{"formula": "MnAl2Si", "sg": "P63/mmc", "xc": "r2SCAN+DMFT at 600 K with a fixed double counting", "sensitivity of the electrical resistivity to a factor-of-ten decrease in the assumed scattering rate [%]": 83}
{"formula": "Mg4ZnO5", "sg": "C2/m", "xc": "r2SCAN+rVV10", "bulk modulus B0 [GPa]": 175}
{"formula": "La11Mg9Co4", "sg": "Cmmm", "case": "(010) facet", "xc": "r²SCAN", "surface energy γ [J/m²]": 0.78}
{"formula": "Ba2Zr7O16", "sg": "R-3", "xc": "HSE06, of the electrons alone, at long wavelengths", "birefringence magnitude": 0.058, "n": 2.072}
{"formula": "Li4HgBi3", "sg": "P4/mmm", "case": "(110) facet", "xc": "r2SCAN+rVV10", "vacuum work function [eV]": 3.73}
{"formula": "orthorhombic MoB", "xc": "r2SCAN, from the optical spectrum", "intraband plasma energy ħω_p [eV]": 6.85}
{"formula": "BiCdO2Br", "sg": "I4mm", "xc": "r2SCAN+D4", "remark": "without LO-TO splitting", "highest optical phonon frequency at Γ [cm⁻¹]": 484}
{"formula": "ZrO2", "sg": "Pca21", "xc": "Boltzmann equation in r2SCAN", "off-diagonal share of the lattice thermal conductivity at 300 K from r2SCAN Boltzmann transport [%]": 5.63, "κph anisotropy ratio (max/min, 300 K, r2SCAN-BTE)": 1.25, "worst-direction phonon thermal conductivity kph at 300 K (Boltzmann transport, r2SCAN) [W/m·K]": 7.78, "r2SCAN BTE mode-averaged phonon linewidth normalized by frequency at 300 K [%]": 1.87, "avg. lattice thermal conductivity (LTC) at 300 K with the r2SCAN meta-GGA [W/m·K]": 8.57, "experiment": "ZrO2 (phase not stated): thermal conductivity 2 W/(m K) (273 to 1473 K)"}
{"formula": "Mg5Zn6", "sg": "Cmmm", "case": "(081) facet", "xc": "r²SCAN", "vacuum work function [eV]": 3.82}
{"formula": "double perovskite Ca3WO6", "case": "(011) facet", "xc": "r2SCAN+rVV10", "remark": "perhaps lowered by a distortion", "surface energy γ [J/m²]": 1.27}
{"formula": "SbTeSe4", "sg": "P2/m", "xc": "G0W0 from r2SCAN", "quasiparticle band narrowing at the Fermi energy (G₀W₀ on top of r²SCAN) [%]": -3, "occupied band width W_occ (G0W0 starting from r²SCAN) [eV]": 6.24, "G0W0 quasiparticle weight at the Fermi level (r2SCAN starting point)": 0.671}
{"formula": "InTe", "sg": "Fm-3m", "xc": "r²SCAN", "G-modulus [GPa]": 15, "Young's modulus [GPa]": 41}
{"formula": "AgMgGaTe3", "sg": "Cm", "xc": "Boltzmann equation in r2SCAN+rVV10", "coherence fraction κC/(κP + κC) at 300 K in vdW-corrected r2SCAN [%]": 3.11, "κph anisotropy ratio (max/min, 300 K, r2SCAN-BTE)": 1.50, "worst-direction phonon thermal conductivity kph at 300 K (Boltzmann transport, r2SCAN) [W/m·K]": 1.68, "mean relative phonon linewidth at 300 K (dispersion-corrected r2SCAN) [%]": 2.6, "average κL at 300 K (BTE, r2SCAN) [W/m·K]": 1.98}
{"formula": "Li5InSn", "sg": "R3m", "xc": "r2SCAN+rVV10", "atomic volume [Å³ per atom]": 18.0}
{"formula": "Hf2ZrN2", "sg": "R-3m", "xc": "r²SCAN", "E_form [eV/atom]": -1.63}
{"formula": "Ti6N5", "sg": "C2/m", "xc": "r²SCAN", "phonon-limited resistivity at 300 K along the most conductive direction (r2SCAN, with any spin-orbit correction) [μΩ cm]": 36.02}
{"formula": "Y3Si5ON9", "sg": "Pbcm", "xc": "HSE", "calculated Eg^dir [eV]": 4.32}
{"formula": "MgFeGaO4", "sg": "P4122", "xc": "HSE06, on the structure from r2SCAN+U", "high-frequency dielectric constant (HSE06)": 3.98}
{"formula": "Sr22Nb10O47", "sg": "P1", "xc": "r2SCANh", "remark": "without LO-TO splitting", "highest optical phonon frequency at Γ [cm⁻¹]": 863}
{"formula": "AgZn2GaSe4", "sg": "I-42m", "xc": "perturbation theory (r2SCAN)", "electronic relative permittivity εel provided to AMSET": 7.1}
{"formula": "Mg2Ir6B", "sg": "Fm-3m", "xc": "r2SCAN, from the optical spectrum", "intraband plasma energy ħω_p [eV]": 4.61}
{"formula": "Th", "sg": "Fm-3m", "xc": "r²SCAN", "bulk modulus B0 [GPa]": 55, "experiment": "bulk modulus 57.7 GPa (fcc)"}
{"formula": "orthorhombic La2CoO4", "xc": "r2SCAN+U", "calculated density [g/cm³]": 6.83, "energy relative to competing phases [meV atom⁻¹]": 13}
{"formula": "Li2SrSiS4", "sg": "I-42m", "xc": "r2SCAN+rVV10", "net magnetization [μ_B/atom]": 0.00}